Calculations on cubic CaLi2Si in No. 216 with PET-OMat-S (machine-learned potential) yield a bulk modulus of 35 GPa.
With HSE06+BSE, we obtain for cubic FO4STl3 in No. 215 (constrained to the Cs3SO4F lattice) a refractive index at 589 nm with excitons of 2.004.
Calculations on monoclinic As2CsH4Rb in No. 6 with r²SCAN yield a hole mass (harmonic mean over directions) of 0.659 m_e.
With r²SCAN, we obtain for monoclinic K2O3Pd in No. 12 a volume of 14.0 Å³ per atom.
With HSE, we obtain for trigonal Se3Sn2 in No. 164 a theoretical band gap of 0.00 eV.
With r²SCAN, we obtain for zinc-blende BeS a mean lattice thermal conductivity at 300 K of 150.2 W/(m K) and a mean lattice thermal conductivity at 300 K with a single isotope of each element of 163.5 W/(m K).
Calculations on orthorhombic LuPtRh in No. 74 with r²SCAN+SOC yield a volume of 17.5 Å³ per atom.
Calculations on tetragonal Hg4PbSe2Te3 in No. 119 with r²SCAN+rVV10 yield a volume of 34.5 Å³ per atom.
Calculations on orthorhombic Ga3Ge4Mn4Zn in No. 38 with GGA-PBEsol yield a net moment of 0.61 μB per atom.
With HSEsol, we obtain for orthorhombic AgEuPd2Pt2 in No. 44 a net moment of 1.14 μB per atom.
With WC, we obtain for cubic NbPbRh in No. 216 a hole mass (harmonic mean over directions) of 0.429 m_e.
With MACE-MPA-0 (machine-learned potential), we obtain for cubic HHf3Sn in No. 221 an energy of formation of -0.35 eV per atom.
With GGA-PBEsol, we obtain for Nd2AuZnSi2 in P-6m2 a lattice constant a of 4.251 Å, a lattice constant c of 8.102 Å, a density of 7.948 g/cm³, a mean distance to the nearest neighbour of 2.691 Å, a shortest distance from Si to its first shell of neighbours of 2.455 Å and a longest distance from Si to its first shell of neighbours of 2.455 Å.
Calculations on rhombohedral Ti2W3 in No. 166 (+3% equibiaxial strain in (0001)) with GGA-PBEsol yield a lowest optical phonon at the zone centre (negative if imaginary) of 137.6 cm⁻¹.
Calculations on RbBiSTe in R3m with GGA-PBEsol yield a volume of 32.6 Å³ per atom.
Calculations on orthorhombic AlIn2N4Sc in No. 65 with DFT-LDA yield an elastic Debye temperature of 637.1 K.
With SOGGA, we obtain for monoclinic Hf2Na2O5 in No. 12 (under uniaxial strain of -0.75% in the [100] direction) a volume of 16.1 Å³ per atom.
With DFT-LDA, we obtain for tetragonal Ni3Ta (-3.6% equibiaxial strain in (001)) a density of states within about 0.2 eV of the Fermi level of 0.360 states/eV per atom, a mean Fermi velocity of 4.584 10⁵ m/s, an energy relative to the unstrained cell of 42.75 meV/atom and a mean in-plane stress, positive in tension of -17.43 GPa.
Calculations on tetragonal Co3MoTi4 in No. 123 with HSE (remark: without LO-TO splitting) yield a top optical phonon of 334 cm⁻¹.
With GGA-PBEsol, we obtain for rhombohedral CaCuF6 in No. 148 ((0001)-plane biaxial strain: +1.6%, cell clamped out of plane) (remark: without LO-TO splitting) a top optical phonon of 548 cm⁻¹.
Calculations on rhombohedral As2B5Bi2Sb in No. 160 (+2% equibiaxial strain in (0001)) with GGA-PBEsol yield a volume of 17.6 Å³ per atom.
Calculations on monoclinic Pt2S2SeTe5Zr2 in No. 8 with HSE06+D3(BJ) (remark: doubtful: it includes the strain energy of another functional's geometry) yield an energy of formation of -0.79 eV per atom.
In experiments on RhSn2 (C16, I4/mcm), the band gap is 0 eV (a metal, no gap). With GW (G0W0 from PBEsol), we obtain for cubic RhSn2 in No. 225 a theoretical band gap of 0.00 eV.
Calculations on hexagonal CaSb in No. 194 with GGA-PBEsol (remark: without LO-TO splitting) yield a top optical phonon of 184 cm⁻¹.